DFT results

formula; symmetry; case; method; remark; result
a-Al₂O₃/a-InGaZnO₄ stack; -; "O atom (bonded to 2 Al at 1.77 to 1.79 Å and 1 In at 2.01 Å; bonded to the added In; 0.7 Å into the amorphous Al2O3 from the interface) at In on Al's site (charge 0; 1.4 Å into the amorphous Al2O3 from the interface) in a stack"; HSE06 ΔSCF; "atoms' shifts narrowly missed their lab check; one small model of the interface; includes a wider rearrangement of the stack; atoms move off their sites"; change in the same atom's O 1s binding energy on introducing the defect -0.16 eV
gaseous SeMe(tBu); -; name: (tert-butyl)(methyl)selenium; ωB97X-D3(BJ); -; "smallest selenium–carbon internuclear separation (central atom to ligand) 1.934 Å; longest center-to-ligand Se–C distance 1.968 Å; ∠C–Se–C 101 °"
aqueous cleavage of the Si-O bond of Si(C(CH3)3)(CH3)2-OSiH3 (a cluster model of a silylated oxide or low-k film) by acid hydrolysis with H3O⁺; -; direct mechanism with no adduct intermediate, 3 additional explicit waters, etchant concentration 1 mol/L; LC-ωPBE-D3(BJ)/SMD//B3LYP-D4; "this method missed its lab check; the change with temperature is unreliable; probably too high, as the hydronium must stay beside the bond"; "log10(k_Eyring/s⁻¹) per bond at 80 °C with 1 mol/L etchant -5.6; log10(k_Eyring/s⁻¹) per bond at 160 °C with 1 mol/L etchant -3.9"
aqueous [Ni(H2PO4)3(H2O)3]⁻; -; "octahedral, triplet, ligand bound by 3 phosphoryl O, protonated at phosphoryl O ×6; ligand, in any protonation state: phosphate"; ωB97M-V/SMD//B3LYP-D4 with no outer waters; -; "Ni IAO atomic charge 1.40 e; IAO fragment charge averaged over the H₂PO₄ ligands -0.85 e; IAO group charge averaged over the water ligands 0.05 e; most positive IAO partial charge among the hydrogen atoms 0.440 e; unpaired spin population on the Ni atom 1.78"
Rh(MeCp)(chd) adsorbed on Rh(211) precovered with 1.7 (MeCp) per nm²; -; 1.78 nm² cell, chd: 1,3-cyclohexadiene; rev-vdW-DF2; "this method missed its lab check on clean surfaces; an adsorbed state may be short-lived; an adsorbate's ring lies on the surface, and has nearly left its metal; the layer has a lower arrangement that the search missed"; change in adsorption energy relative to the clean surface (positive = weaker binding) 0.54 eV
alpha-Al₂O₃; R3̄c; C–Cl complex (C_{Al}–Cl_{O}), q = +1, point group C1; HSE06 at r2SCAN's lattice; -; minimum C-O bond distance at the defect site 1.351 Å
reaction Al(MeCp)Cl* → AlCl* + (MeCp)* on Al-terminated D023-ZrAl3(110); -; -; harmonic transition-state theory on optB88-vdW//rev-vdW-DF2; the same calculation in rev-vdW-DF2 missed its lab check on barriers; "base-10 logarithm of the forward reaction rate constant in s⁻¹ at 200 °C 8.2; base-10 logarithm of the forward reaction rate constant in s⁻¹ at 300 °C 9.0; base-10 logarithm of the forward reaction rate constant in s⁻¹ at 400 °C 9.5; log10 of the reverse rate constant in s⁻¹ at 300 °C, per site at unit coverages 10.3"
alpha-GaN; -; Zn–F complex (Zn_{Ga}–Fᵢ), lowest formation energy configuration for each q; HSE06 hybrid DFT; "a charge isn't stable at this strain; not checked against measurements"; E_form(ε_biax = +2%) − E_form(ε_biax = 0), (001) plane, q = -1, EF = EV -424 meV
addition channel of the gas-phase RuOF₄ + N₂H₄ reaction leading to Ru(NH₂NH)(OH)F₄; -; -; PBE0-D3(BJ)//ωB97X-D3(BJ); "not checked against measurements; spin-contaminated"; enthalpy of reaction at 298 K -213.6 kJ/mol
amorphous multicomponent oxide with In, Ga and Zn cations in a mole ratio of 1:1:2; -; "O atom (bonded to 3 In and 1 Zn; 3.08 Å from the defect) at an O vacancy (charge 0; the missing O was bonded to 1 In and 2 Zn; nearest metals Zn at 1.6 Å, Zn at 1.6 Å, In at 2.1 Å, Zn at 2.8 Å and In at 3.0 Å)"; r2SCAN meta-GGA; "not checked against measurements; a learned potential made the glass; with the core hole its sign may differ"; "O 1s binding energy shift in the initial-state approximation, relative to the O mean in the pristine film -0.27 eV; initial-state chemical shift of the O 1s XPS binding energy from the same atom's defect-free value -0.03 eV"
clean TiN(100) surface; -; "surface Ti atom (bonded to 5 N, and to Cl of the adsorbate; level with the adsorbate-free surface's top heavy atom; one of 2 alike) beside intact adsorbed SOCl2, coverage = 0.86/nm2"; RPBE ΔSCF on r2SCAN+rVV10 geometries; "its lab check passed, but had no case like this; partly dissociated, with a bond stretched by over 18%; at best metastable, as a reacted form is lower"; Ti 2p3/2 chemical shift referenced to the substrate's own Ti 2p3/2 line 0.24 eV
H_i near the interfaces of the ZrO₂/SiO₂/Si(001) stack; -; 0.7 Å into the amorphous SiO2 from interface 1, the upper (001) face of Si against SiO2, bonded to 2 Si at charge +1, bonded to 1 Zr at charge -1; HSE06 hybrid DFT; "one site in one model; a metastable level; its rebonding leaves an atom further out short of a bond; its depth differs with its charge; this method missed its lab check; includes rebonding"; "vertical trap level ET − EV(Si) for charge 0 → +1 0.14 eV; E_relax after vertical transition (0 → +1) 0.65 eV; configuration coordinate displacement ΔQ for the +1/0 transition 8.8 amu^½ Å"